Computed values

1. Sc2TaMn3 [P4/mmm]: MACE-MPA-0 (machine-learned potential) elastic constant C44 48.64 GPa, Poisson's ratio (Hill average) 0.213, longitudinal speed of sound in a polycrystal 4.373 km/s, transverse speed of sound in a polycrystal 2.640 km/s, elastic Debye temperature 345.8 K
2. CsKUBr6 [F-43m]: DFT (PBEsol) (remark: doubtful) density of states within about 0.2 eV of the Fermi level 1.118 states/eV per atom, spin polarisation near the Fermi level 100 %
3. SrCd$_2$P$_2$ [P$\bar{3}$m1]: DFT (PBEsol) bulk modulus 61 GPa
4. InSnCrH$_6$ [P$\bar{6}$m2]: HSE06 hybrid DFT (remark: doubtful: it includes the strain energy of another functional's geometry) formation energy 0.37 eV/atom
5. Mg$_4$Nb$_2$O$_9$ [P321], P321 atomic arrangement with 50% mixed pairs: HSE06 hybrid DFT calculated smallest direct gap 1.630 eV, energy relative to the P-3c1 order 149.6 meV/atom
6. In2GaAlSb4 [Amm2], -0.5% biaxial strain in the (001) plane: MACE-MPA-0 (machine-learned potential) lowest optical phonon at the zone centre (negative if imaginary) 36.04 cm⁻¹
7. Mo$_3$GaC$_2$ [P6$_3$/mmc]: DFT-LDA density of states within about 0.4 eV of the Fermi level 0.670 states/eV per atom
8. Pb$_3$MnBi$_2$O$_9$ [P$\bar{3}$m1]: HSEsol calculated band gap 0.00 eV
9. Mo2SnSe6 [Cm], -2.4% biaxial strain in the (001) plane: r2SCAN+D3(BJ) volume 21.6 Å³/atom
10. Pt$_3$PdNi$_4$ [Pmm2]: r2SCAN meta-GGA density of states within about 0.2 eV of the Fermi level 1.086 states/eV per atom, spin polarisation near the Fermi level -63.05 %, largest spin moment on one atom 0.967 μB
11. Ca$_2$SnPbAsP [P4mm], ε$_{biax}$ = +2% in the (001) plane: HSE06 hybrid DFT calculated band gap 0.00 eV
12. Co$_6$Al$_5$Ga$_3$ [Pm], Pm atomic arrangement with 58% mixed pairs: PET-OMat-S (machine-learned potential) volume 13.1 Å³/atom
13. Rb$_3$Nb$_2$S$_{11}$ [C2/c]: DFT (PBEsol) bulk modulus 12 GPa
14. TiZr3SSe7 [P3m1]: HSEsol calculated band gap 0.63 eV
15. calcium difluoride (CaF$_2$) [Fm$\bar{3}$m]: HSE03 calculated band gap 9.07 eV [experimental value: band gap = 12.5 eV]
16. TiNb$_3$Co$_8$Al$_4$ [Pm$\bar{3}$m]: SCAN+rVV10 density of states within about 0.4 eV of the Fermi level 0.311 states/eV per atom, spin polarisation near the Fermi level 89.32 %, largest spin moment on one atom 1.095 μB
17. Hf$_3$Mo$_2$C$_2$N$_3$ [R3m], at 2.5 GPa: r2SCAN-L density of states within about 0.2 eV of the Fermi level 0.361 states/eV per atom
18. Pt5S3Se6Te [P3m1], +2.25% biaxial strain in the (0001) plane: r2SCAN+D3(BJ) volume 20.4 Å³/atom
19. Hg$_5$STe$_4$ [Imm2]: r2SCAN meta-GGA calculated band gap 0.00 eV
20. FeCo$_4$Pt [F$\bar{4}$3m], using the NbCo$_4$Pt cell parameters: WC magnetic moment 1.69 μB/atom
21. Cs2WO3 [P-62c]: r2SCAN meta-GGA calculated band gap 2.65 eV
22. HfTi3Si2Ge2 [Pm], +1.5% uniaxial strain along [001]: DFT (PBEsol) volume 15.7 Å³/atom
23. HfPd$_2$In [P4/mmm]: r2SCAN meta-GGA density 11.90 g/cm³, mean distance to the nearest neighbour 2.846 Å, lattice constant a 4.782 Å, lattice constant c 3.089 Å, mean distance from the Pd site to its 12 nearest neighbours 2.976 Å
24. Fe14AlSn [Cmmm]: GAM magnetic moment 2.23 μB/atom